First-principles data

| crystal | symmetry | functional | result |
|---|---|---|---|
| InNdPt | P-62m, no. 189 | DFT-r2SCAN | imaginary dielectric function ε_2 (interband only) at 0.5 eV 58; imaginary dielectric function ε_2 (interband only) at 0.75 eV 28; imaginary dielectric function ε_2 (interband only) at 1 eV 21; imaginary dielectric function ε_2 (interband only) at 1.25 eV 21; imaginary dielectric function ε_2 (interband only) at 1.5 eV 19; imaginary dielectric function ε_2 (interband only) at 2 eV 20 |
| Ag3Bi2Pd4 | P-3m1, no. 164 | DFT-r2SCAN | imaginary dielectric function ε_2 (interband only) at 0.5 eV 78; imaginary dielectric function ε_2 (interband only) at 0.75 eV 40; imaginary dielectric function ε_2 (interband only) at 1 eV 24; imaginary dielectric function ε_2 (interband only) at 1.25 eV 16; imaginary dielectric function ε_2 (interband only) at 1.5 eV 14; imaginary dielectric function ε_2 (interband only) at 2 eV 16 |
| Sr5Zn6 | Cmmm, no. 65 | DFT-r2SCAN | imaginary dielectric function ε_2 (interband only) at 3 eV 3.6; imaginary dielectric function ε_2 (interband only) at 5 eV 3.0 |
| IrZn3 | I4/mmm, no. 139 | DFT-r2SCAN | imaginary dielectric function ε_2 (interband only) at 3 eV 13; imaginary dielectric function ε_2 (interband only) at 5 eV 10 |
| Ca2Cu3Ge | P63/mmc, no. 194 | DFT-r2SCAN | imaginary dielectric function ε_2 (interband only) at 3 eV 11; imaginary dielectric function ε_2 (interband only) at 5 eV 5.1 |
| Ag2Ga6Zn | C2/m, no. 12 | DFT-r2SCAN | imaginary dielectric function ε_2 (interband only) at 3 eV 13; imaginary dielectric function ε_2 (interband only) at 5 eV 2.4 |
| Mn3Pd4Al | I4/mmm | DFT-r2SCAN | imaginary dielectric function ε_2 (interband only) at 3 eV 14; imaginary dielectric function ε_2 (interband only) at 5 eV 5.8 |
| ordered SrMg1.5Zn0.5Ge2 | P-4m2, no. 115 | DFT-r2SCAN | imaginary dielectric function ε_2 (interband only) at 3 eV 23; imaginary dielectric function ε_2 (interband only) at 5 eV 6.3 |
| CuPd6Rh | P4/mmm, no. 123 | DFT-r2SCAN | imaginary dielectric function ε_2 (interband only) at 3 eV 10; imaginary dielectric function ε_2 (interband only) at 5 eV 5.1 |
| InPd6Ta | P4/mmm, no. 123 | DFT-r2SCAN | imaginary dielectric function ε_2 (interband only) at 3 eV 19; imaginary dielectric function ε_2 (interband only) at 5 eV 6.9 |
| B2Ru5SiTa2 | P4/mbm, no. 127 | DFT-r2SCAN | imaginary dielectric function ε_2 (interband only) at 0.5 eV 35; imaginary dielectric function ε_2 (interband only) at 0.75 eV 10; imaginary dielectric function ε_2 (interband only) at 1 eV 6.1; imaginary dielectric function ε_2 (interband only) at 1.25 eV 10; imaginary dielectric function ε_2 (interband only) at 1.5 eV 18; imaginary dielectric function ε_2 (interband only) at 2 eV 24 |
| Al2Ge4Y3 | C2/m, no. 12 | DFT-r2SCAN | imaginary dielectric function ε_2 (interband only) at 3 eV 17; imaginary dielectric function ε_2 (interband only) at 5 eV 10 |